First-principles data

Crystal & Space group & System & Functional & Result \\
\hline
rhombohedral arsenic(III) telluride & - & temperature: 300, bands: hse06, carriers: holes, doping: 19 & AMSET without the carriers' screening of phonons (r2SCAN's bands fitted to HSE06's, with spin-orbit coupling) & Fröhlich scattering fraction for holes in the impurity-free crystal at 300 K 88 %; inverse hole lifetime due to polar phonons in the impurity-free crystal at 300 K 22.1 per ps; AMSET-predicted p-type electrical conductivity at a carrier density of 10¹⁹ cm⁻³ and T = 300 K 574 S/cm; p-type Seebeck coefficient S (10¹⁹ cm⁻³, 300 K, AMSET) 231 uV/K \\
monoclinic Te$_5$S & C2, no. 5 & temperature: 300, bands: hse06, carriers: holes, doping: 19 & AMSET without the carriers' screening of phonons (r2SCAN's bands fitted to HSE06's, with spin-orbit coupling) & Fröhlich scattering fraction for holes in the impurity-free crystal at 300 K 71 %; inverse hole lifetime due to polar phonons in the impurity-free crystal at 300 K 16.7 per ps; p-type Seebeck coefficient S (10¹⁹ cm⁻³, 300 K, AMSET) 232 uV/K \\